cadmium sulfide (CdS) (P63mc) (under 12 GPa) was studied in PBEsol, where its lattice constant a equals 3.935 Å, its lattice constant c equals 12.88 Å, its density equals 5.559 g/cm³ and its mean distance to the nearest neighbour equals 2.411 Å. As measured, CdS (wurtzite, P63mc) at ambient pressure has a density of 4.84 g/cm³. gallium arsenide (GaAs) (P63/mmc) (with the lattice vectors of AlAs) was studied in PBEsol, where its mean distance to the nearest neighbour equals 2.621 Å and its mean distance from the Ga site to its 6 nearest neighbours equals 2.621 Å.